Simulation summary

hydrolysis of Ti(OH)3–OTi(OH)3 (a cluster mimicking TiO2) at the Ti–O bond promoted by NH3(aq), 3 further explicit waters, etchant at 1 mol/L, hydrolysis by PBE0-D3(BJ)/SMD//B3LYP-D4 (remark: this method missed its lab check; the metal has fewer neighbors than in many solids, so may react far more easily than its film; the metal may hold too few waters; ωB97M-V's barriers on metals are below measured ones; forms with a further bridge, which can be much lower, were left out) => effective activation Gibbs energy at 25 °C (maximum rise above the lowest preceding minimum, reactants included) 44.9 kJ/mol, per-bond log10 TST rate (rate in s⁻¹) for 1 M etchant at T = 25 °C 4.9
Si3N4 (amorphous, 4.3 NH2 + 4.3 NH per nm²), surface N atom (bonded to 3 H and Si; donating an H bond to F, donating 2 H bonds to N; 0.9 Å below the adsorbate-free surface's top heavy atom) beside reacted MoF6 (split into F5Mo (on N) and F (on Si)), coverage 0.86 per nm² by r2SCAN on r2SCAN+rVV10 geometries (remark: one small patch, and a learned potential made the glass; the surface is metastable, as it has a lower form; other products may be lower) => net Bader charge of the nitrogen atom in the ground state -1.53 e, net Bader charge of the core-ionized nitrogen atom, core-hole charge included -1.49 e